First-principles data

Task: estimate the r2SCAN meta-GGA result for trigonal Bi1 Cu2 Ga1 O4 (P-3m1).
Answer: formation energy -1.04 eV/atom